Cu2CdIn2Se3S2 (space group Cm, No. 8) by hybrid DFT (HSE06) → computed bandgap energy 0.96 eV
MgFe2O3 (space group C2/m, No. 12) by DFT-PBEsol (remark: not the ground state) → volume 9.4 Å^3/atom
SrCaY2Au4Zn4 (space group C2/m, No. 12), (001) in-plane biaxial strain of -2.4% by DFT-PBEsol → volume 21.1 Å^3/atom
MgHg4Se5 (space group I-4m2, No. 119), keeping the MgHg4S5 lattice by DFT (r2SCAN) → nearest-neighbor distance averaged over all atoms 2.532 Å, average nearest-neighbor distance at the 4-coordinate Se site 2.544 Å
CoPt7 (space group I4/mmm) by WC → D(E) averaged from about 0.2 eV below to about 0.2 eV above EF 1.438 states/eV per atom, spin polarization near the Fermi level -24.81 %, maximum site-projected spin moment 2.086 Bohr magnetons
K2TiTeO6 (space group Fm-3m), on the lattice of K2HfTeO6 by RS-DDH → computed Eg^dir 2.651 eV
Ca3PtAl3Sn2 (space group P-62m, No. 189) by PET-OMAD-S (machine-learned potential) (remark: without LO-TO splitting) → highest phonon wavenumber at q = 0 (without LO–TO splitting) 333 cm^-1
KNaAsH (space group P3m1, No. 156), keeping the KNaPH lattice by HISS → lowest zone-center optical phonon frequency (negative if imaginary) 65.94 cm^-1